* rhombohedral MgGa (#166): PBEsol+SOC mean density of states in a window of roughly ±0.2 eV centred on EF 0.361 states/eV per atom, average electron speed at the Fermi level 11.78 10⁵ m/s